Calculated properties

Mg4STe2Se [Pm, monoclinic]
functional: hybrid DFT (HSE06)
average distance between Te and its 4 nearest neighbours: 2.748 Å
average distance between Se and its 4 nearest neighbours: 2.620 Å

CaAgSn [C2]
functional: DFT (PBEsol)
atomic volume: 23.6 Å³/atom

Sr4PbSe5 [I4/m, tetragonal]
functional: r2SCAN+rVV10
remark: doubtful: it includes the strain energy of another functional's geometry
E_form: -2.04 eV atom⁻¹

Nb2CN [Pmma, orthorhombic]
functional: DFT (r2SCAN)
calculated band gap E_g: 0.00 eV

Sc2RuPt [P4/mmm, tetragonal], (100) in-plane biaxial strain of +2%
functional: PBEsol+DMFT
largest local d moment surviving at long times in the paramagnet: 0.033 μ_B
maximum equal-time d-shell moment: 1.422 μ_B
quasiparticle mass renormalisation: 1.017

MgBeGe2P4 [I-4, tetragonal], (110) in-plane biaxial strain of -2%
functional: SCAN0
calculated minimum direct energy gap: 2.463 eV

Sb2S2Se [R-3m]
functional: HSE06+D3
unit-cell parameter a: 3.915 Å
c lattice constant: 28.66 Å
density ρ: 5.063 g cm⁻³
mean nearest-neighbour distance: 2.714 Å

Ba2ZnO2ClBr [I4mm]
functional: GAM
E_form: -2.00 eV atom⁻¹

Sc2InAl2N5 [R-3m, rhombohedral]
functional: PET-MAD-S 1.6 (machine-learned potential)
bulk modulus: 221 GPa

Ge3C [P-3m1], on the lattice of Si3C
functional: DFT (PBEsol)
mean nearest-neighbour distance: 2.026 Å
avg. 1NN shell distance (Ge site): 2.129 Å

vanadium disulfide [R3m, rhombohedral], uniaxial [1-100] strain of -2.4%
functional: PBEsol+SOC
density of states within about 0.2 eV of the Fermi energy: 0.624 states/eV per atom
maximum site-projected spin moment: 0.641 μ_B
magnitude of the largest atomic orbital magnetic moment: 0.001 μ_B

HfZr2TiO8 [P-42m]
functional: HSE06+BSE
electron–hole binding energy of the lowest direct excitonic state: 0.617 eV
photon energy of the first optically allowed exciton resonance: 4.591 eV
BSE refractive index at 589 nm: 2.339

In3BN2P2 [P-4m2], +1.5% biaxial strain in the (001) plane, other dimensions held
functional: DFT (LDA)
calculated band gap E_g: 0.00 eV

CaHgCl2 [R-3m]
functional: GLLB-SC
calculated minimum direct energy gap: 5.790 eV

MgCdZn2O4 [I-4m2, tetragonal]
functional: DFT (PBEsol)
remark: doubtful: the gap is so narrow that the bands may be inverted
m_e*: 0.20 m_0

ordered Ge0.5Si0.5C [P-6m2, hexagonal], uniaxial [1-100] strain of +1.5%
functional: rev-vdW-DF2
atomic volume: 15.2 Å³/atom

Mg2InSbO6 [R3, rhombohedral]
functional: DFT (LDA)
m_h* (harmonic average over directions): 2.637 m_0

CaTiPt2Al [I-4m2]
functional: hybrid DFT (HSE06)
density of states within about 0.2 eV of the Fermi energy: 0.634 states/eV per atom

Ba2GaVO6 [Fm-3m, cubic], using the Ba2GaTaO6 cell parameters
functional: DFT (r2SCAN)
mean nearest-neighbour distance: 2.137 Å
mean distance between the vanadium site and the 6 closest atoms: 1.939 Å

ordered AlP0.8Sb0.2 [I-4, tetragonal]
functional: hybrid DFT (HSE06)
E_form: -0.62 eV atom⁻¹

MnSbO2I [P21/m]
functional: DFT (LDA)
remark: not the ground state
m_h* (harmonic average over directions): 1.506 m_0
maximum site-projected spin moment: 4.709 μ_B

CoRuPd2Si2 [P-4m2, tetragonal]
functional: r2SCAN+rVV10
remark: doubtful: the cell and its end members may not have kept one structure
energy relative to the composition-weighted average of CoPdSi and RuPdSi in their P4/nmm forms: -42.60 meV per atom

Sr3Ca2ZnN3Cl3 [Cm]
functional: DFT (r2SCAN)
mean clamped-ion dielectric constant: 4.446
directionally averaged long-wavelength refractive index: 2.108

ordered Cd0.8Mg0.2S [R3m, rhombohedral]
functional: DFT (r2SCAN)
calculated band gap E_g: 1.80 eV

C3Si5 [R3m, rhombohedral]
functional: MS-PBEl
atomic volume: 12.2 Å³/atom

In4N3As [P3m1, trigonal], -3.6% [0001] uniaxial strain, lateral dimensions fixed
functional: SOGGA
remark: doubtful: the k-mesh, or the interpolation on it, may be too coarse; without LO-TO splitting
highest phonon wavenumber at q = 0 (without LO–TO splitting): 551 cm-1

LaRu2GeAs [I4mm]
functional: vdW-DF3-opt1
density of states within about 0.2 eV of the Fermi energy: 0.451 states/eV per atom

CaHgF4 [P4/mmm, tetragonal]
functional: r2SCAN+D3(BJ)
atomic volume: 13.8 Å³/atom

CsKOsO4 [I-4, tetragonal]
functional: hybrid DFT (HSE06)
calculated band gap E_g: 2.62 eV

ZrNb3C2N2 [P3m1, trigonal]
functional: SevenNet-0 (machine-learned potential)
atomic volume: 11.9 Å³/atom

CsRb3Pd2Te4 [C2]
functional: optB88-vdW
remark: doubtful
m_e*: 0.48 m_0

GaAl6As7 [I-4m2, tetragonal]
functional: DFT (LDA)
m_h* (harmonic average over directions): 0.221 m_0